{"compound": "SnS2 (tin(IV) sulfide)", "space_group": "P-3m1", "system": "1T polytype, in shear on (0001) along [-1100], other stresses relaxed", "method": "r2SCAN+rVV10", "remark": "the indices depend on the axes' setting, which may be turned 180° about c from the usual one", "interatomic distance of the most elongated Sn-S neighbor pair at 12.2% applied shear strain [Å]": 2.579, "interatomic distance of the most elongated Sn-S neighbor pair at 14% applied shear strain [Å]": 2.579, "interatomic distance of the most elongated Sn-S neighbor pair at 17.5% applied shear strain [Å]": 2.577}